{"formula": "2H-ScCuO₂", "case": "+1.6% biaxial strain in (0001), no Poisson relaxation", "xc": "rigid-ion Morse (force field)", "E(ε) − E(0) [meV/atom]": 5.748, "average in-plane stress (σxx + σyy)/2 (tensile > 0) [GPa]": 4.354}
{"formula": "NaLiB2O4", "sg": "I-4", "case": "-2.4% uniaxial strain along [110]", "xc": "PET-OMat-S (machine-learned potential)", "E(ε) − E(0) [meV/atom]": 2.746, "tension-positive uniaxial stress [GPa]": -4.410}
{"formula": "alpha-yttrium trialuminide", "case": "-1.2% (0001) biaxial strain", "xc": "PBEsol", "remark": "doubtful", "E(ε) − E(0) [meV/atom]": 3.167}
{"formula": "MgSnO₂", "sg": "P2₁/m", "case": "+3.6% shear deformation between [001] and [010]", "xc": "PET-MAD-S 1.6+D3(BJ) (machine-learned potential)", "E(ε) − E(0) [meV/atom]": 4.184, "shear stress τ [GPa]": 2.325}
{"formula": "Hg₂SSe", "sg": "P3m1", "case": "-3.6% biaxial strain in (0001), no Poisson relaxation", "xc": "PBEsol+D3(BJ)", "E(ε) − E(0) [meV/atom]": 31.16, "average in-plane stress (σxx + σyy)/2 (tensile > 0) [GPa]": -5.538}
{"formula": "omega-phase titanium", "case": "-1.6% (112̄0) biaxial strain", "xc": "GFN1-xTB (tight binding)", "E(ε) − E(0) [meV/atom]": 6.648, "average in-plane stress (σxx + σyy)/2 (tensile > 0) [GPa]": -4.095}
{"formula": "CuAgBr₂", "sg": "R3m", "case": "uniaxial strain ε = -2% along [0001]", "xc": "PET-OMat-S (machine-learned potential)", "E(ε) − E(0) [meV/atom]": 1.117, "tension-positive uniaxial stress [GPa]": -0.664}
{"formula": "PbSnSeTe", "sg": "P4/mmm", "case": "+3% biaxial strain in (001), no Poisson relaxation", "xc": "LDA", "E(ε) − E(0) [meV/atom]": 21.89, "average in-plane stress (σxx + σyy)/2 (tensile > 0) [GPa]": 3.692}
{"formula": "γ-Ge3N4", "sg": "Fd-3m", "case": "-0.75% biaxial strain in the (001) plane", "xc": "PBE+D3(BJ)", "E(ε) − E(0) [meV/atom]": 1.487, "average in-plane stress (σxx + σyy)/2 (tensile > 0) [GPa]": -3.011}
{"formula": "Al₂SeS", "sg": "P3m1", "case": "+4.5% biaxial strain in (0001), no Poisson relaxation", "xc": "PET-OMAD-S+D3(BJ) (machine-learned potential)", "E(ε) − E(0) [meV/atom]": 32.36, "average in-plane stress (σxx + σyy)/2 (tensile > 0) [GPa]": 4.793}
{"formula": "Sr₂TiMnO₆", "sg": "P4/mmm", "case": "+3% shear deformation between [110] and [001]", "xc": "PET-OMat-S (machine-learned potential)", "remark": "not the ground state", "E(ε) − E(0) [meV/atom]": 3.544, "shear stress τ [GPa]": 3.156}
{"formula": "ReO3-type tungsten(VI) oxide", "case": "ε = +2.4% along [111], all other strain components zero", "xc": "MACE-MPA-0 (machine-learned potential)", "E(ε) − E(0) [meV/atom]": 7.404, "tension-positive uniaxial stress [GPa]": 6.816}
{"formula": "NbTi₃O₈", "sg": "Immm", "case": "-1.5% (001) biaxial strain", "xc": "GFN1-xTB (tight binding)", "E(ε) − E(0) [meV/atom]": 4.451, "average in-plane stress (σxx + σyy)/2 (tensile > 0) [GPa]": -5.457}
{"formula": "beryllium carbide", "sg": "Fm3̄m", "case": "uniaxial strain ε = +3% along [110]", "xc": "PBEsol", "E(ε) − E(0) [meV/atom]": 8.634, "tension-positive uniaxial stress [GPa]": 13.41}
{"formula": "Hf₂TiSiO₈", "sg": "Cmm2", "case": "-2% (100) biaxial strain", "xc": "PBE", "remark": "doubtful", "E(ε) − E(0) [meV/atom]": 16.91}
{"formula": "Sn₃GeO₈", "sg": "C2/m", "case": "+1.5% (001) biaxial strain", "xc": "PET-OMat-S (machine-learned potential)", "E(ε) − E(0) [meV/atom]": 4.264, "average in-plane stress (σxx + σyy)/2 (tensile > 0) [GPa]": 3.741}
{"formula": "BaSrTi2O6", "sg": "P4/mmm", "case": "-0.5% uniaxial strain along [001]", "xc": "rigid-ion Morse (force field)", "E(ε) − E(0) [meV/atom]": 0.153, "tension-positive uniaxial stress [GPa]": -0.768}
{"formula": "Y₂TaNbO₈", "sg": "P4̄m2", "case": "-1.5% biaxial strain in (100), no Poisson relaxation", "xc": "PBEsol", "remark": "doubtful", "E(ε) − E(0) [meV/atom]": 9.058}
{"formula": "Cd₄SSe₂Te", "sg": "P3m1", "case": "-2% (0001) biaxial strain", "xc": "Stillinger-Weber (force field)", "E(ε) − E(0) [meV/atom]": 7.374, "average in-plane stress (σxx + σyy)/2 (tensile > 0) [GPa]": -2.163}
{"formula": "chalcopyrite CdGeAs2", "sg": "I-42d", "case": "+0.75% biaxial strain in the (001) plane", "xc": "PBEsol", "E(ε) − E(0) [meV/atom]": 0.636, "average in-plane stress (σxx + σyy)/2 (tensile > 0) [GPa]": 0.576}
{"formula": "wurtzite aluminum antimonide", "case": "+1% (112̄0) biaxial strain", "xc": "PBEsol", "E(ε) − E(0) [meV/atom]": 1.912, "average in-plane stress (σxx + σyy)/2 (tensile > 0) [GPa]": 1.069}
{"formula": "TaW", "sg": "Cmmm", "case": "+2.4% (001) biaxial strain", "xc": "PET-OMat-S (machine-learned potential)", "E(ε) − E(0) [meV/atom]": 17.20, "average in-plane stress (σxx + σyy)/2 (tensile > 0) [GPa]": 6.710}
{"formula": "La₄Y₂O₉", "sg": "C2/m", "case": "+1.6% (001) biaxial strain", "xc": "PBE", "E(ε) − E(0) [meV/atom]": 1.865, "average in-plane stress (σxx + σyy)/2 (tensile > 0) [GPa]": 1.199}
{"formula": "PdCoSe₂", "sg": "R3̄m", "case": "+1.2% (0001) biaxial strain", "xc": "PET-OMat-S (machine-learned potential)", "E(ε) − E(0) [meV/atom]": 1.610, "average in-plane stress (σxx + σyy)/2 (tensile > 0) [GPa]": 1.168}
{"formula": "hafnium orthosilicate", "sg": "F4̄3m", "case": "+1% (111) biaxial strain", "xc": "CHGNet 0.3.0 (machine-learned potential)", "E(ε) − E(0) [meV/atom]": 1.387, "average in-plane stress (σxx + σyy)/2 (tensile > 0) [GPa]": 1.003}
{"formula": "GeSn2N4", "sg": "P21/m", "case": "+3% biaxial strain in the (001) plane, other dimensions held", "xc": "PET-OMat-S (machine-learned potential)", "E(ε) − E(0) [meV/atom]": 24.00, "average in-plane stress (σxx + σyy)/2 (tensile > 0) [GPa]": 7.730}
{"formula": "La3Ag3Si2Ge", "sg": "P-6", "case": "-0.5% biaxial strain in the (0001) plane", "xc": "r2SCAN", "E(ε) − E(0) [meV/atom]": 0.500, "average in-plane stress (σxx + σyy)/2 (tensile > 0) [GPa]": -0.594}
{"formula": "Ta₂WCN₂", "sg": "Pm", "case": "+2.4% (010) biaxial strain", "xc": "PET-MAD-S 1.6 (machine-learned potential)", "E(ε) − E(0) [meV/atom]": 24.87, "average in-plane stress (σxx + σyy)/2 (tensile > 0) [GPa]": 14.54}
{"formula": "InGaAsSb", "sg": "R3m", "case": "uniaxial strain ε = +2% along [0001]", "xc": "PET-OMat-S (machine-learned potential)", "E(ε) − E(0) [meV/atom]": 2.889, "tension-positive uniaxial stress [GPa]": 1.502}
{"formula": "Hg₂Zn₂S₃Se", "sg": "P3m1", "case": "+2.4% biaxial strain in (112̄0), no Poisson relaxation", "xc": "PET-OMat-S (machine-learned potential)", "E(ε) − E(0) [meV/atom]": 10.71, "average in-plane stress (σxx + σyy)/2 (tensile > 0) [GPa]": 2.780}
{"formula": "HgZn₂SeTe₂", "sg": "P3m1", "case": "+4.5% (101̄0) biaxial strain", "xc": "PBEsol", "E(ε) − E(0) [meV/atom]": 27.42, "average in-plane stress (σxx + σyy)/2 (tensile > 0) [GPa]": 3.401}
{"formula": "rhombohedral BTO", "case": "+3% biaxial strain in (0001), no Poisson relaxation", "xc": "WC", "E(ε) − E(0) [meV/atom]": 23.31, "average in-plane stress (σxx + σyy)/2 (tensile > 0) [GPa]": 8.902}